DFT results

Formula & Space group & Method & Result \\
\hline
HfFe4Sb & F-43m & r²SCAN & plasma energy ħω_p 1.52 eV; r.m.s. Fermi speed 2.54 ×10⁵ m/s; resistivity–mean free path product (ρλ) 63.8 ×10⁻¹⁶ Ω m²; transport spin polarization P_t -5 % \\
Y6Zn5Ge & Cmmm & r²SCAN & plasma energy ħω_p 2.66 eV; r.m.s. Fermi speed 2.71 ×10⁵ m/s; resistivity–mean free path product (ρλ) 21.3 ×10⁻¹⁶ Ω m²; ω_p,min 2.21 eV; maximum plasma energy ħω_p 2.87 eV; resistivity–mean free path product along the best axis 18.3 ×10⁻¹⁶ Ω m² \\
CeRuIn2 & Cmcm & r²SCAN & plasma energy ħω_p 2.28 eV; r.m.s. Fermi speed 2.92 ×10⁵ m/s; resistivity–mean free path product (ρλ) 29.3 ×10⁻¹⁶ Ω m²; ω_p,min 1.73 eV; maximum plasma energy ħω_p 2.60 eV; resistivity–mean free path product along the best axis 22.6 ×10⁻¹⁶ Ω m² \\
Sr2Bi3 & Immm & r²SCAN+rVV10 & plasma energy ħω_p 4.44 eV; r.m.s. Fermi speed 7.61 ×10⁵ m/s; resistivity–mean free path product (ρλ) 21.8 ×10⁻¹⁶ Ω m²; ω_p,min 1.21 eV; maximum plasma energy ħω_p 6.85 eV; resistivity–mean free path product along the best axis 9.98 ×10⁻¹⁶ Ω m² \\
Rb9O2 & P2_1/m & r²SCAN+rVV10 & plasma energy ħω_p 1.41 eV; r.m.s. Fermi speed 3.70 ×10⁵ m/s; resistivity–mean free path product (ρλ) 99.7 ×10⁻¹⁶ Ω m²; ω_p,min 0.90 eV; maximum plasma energy ħω_p 1.64 eV; resistivity–mean free path product along the best axis 77.5 ×10⁻¹⁶ Ω m² \\
La6As3SeS2 & C2/m & r²SCAN+rVV10 & plasma energy ħω_p 3.97 eV; r.m.s. Fermi speed 6.78 ×10⁵ m/s; resistivity–mean free path product (ρλ) 21.9 ×10⁻¹⁶ Ω m²; ω_p,min 3.81 eV; maximum plasma energy ħω_p 4.22 eV; resistivity–mean free path product along the best axis 19.8 ×10⁻¹⁶ Ω m² \\
Ti2V3C4 & C2/m & r²SCAN & plasma energy ħω_p 2.96 eV; r.m.s. Fermi speed 2.81 ×10⁵ m/s; resistivity–mean free path product (ρλ) 17.2 ×10⁻¹⁶ Ω m²; ω_p,min 2.68 eV; maximum plasma energy ħω_p 3.22 eV; resistivity–mean free path product along the best axis 15.9 ×10⁻¹⁶ Ω m² \\
Au6In2Sn & C2/m & r²SCAN & plasma energy ħω_p 6.66 eV; r.m.s. Fermi speed 10.6 ×10⁵ m/s; resistivity–mean free path product (ρλ) 12.3 ×10⁻¹⁶ Ω m²; ω_p,min 5.56 eV; maximum plasma energy ħω_p 7.35 eV; resistivity–mean free path product along the best axis 10.0 ×10⁻¹⁶ Ω m² \\